Computed values

vdW-DF2 predicts that KNaFeF4 (I4mm) (at 6 GPa) has a highest spin moment of any atom of 3.495 μ_B.

HSEsol gives a freestanding sheet of Cl3Cr (lattice fixed to that of CrBr3) a highest spin moment of any atom of 3.021 μ_B.

PBEsol gives tetragonal HfMnO6Sr2 (P4/mmm) (lattice fixed to that of Sr2HfTiO6) a highest spin moment of any atom of 2.726 μ_B.

r2SCAN gives orthorhombic Mg3NiO8Si2 (Pmc21) a highest spin moment of any atom of 1.712 μ_B.

PBE gives O3-CrNaO2 (R-3m) a highest spin moment of any atom of 3.093 μ_B.

PBE+U predicts that cubic CoF6O4Zr3 (Fm-3m) has a highest spin moment of any atom of 2.790 μ_B.

PBE+U gives Li5NiF8 (C2/m) a highest spin moment of any atom of 2.320 μ_B.

PBE+U predicts that orthorhombic NaO4PbV (Pnma) has a highest spin moment of any atom of 0.000 μ_B.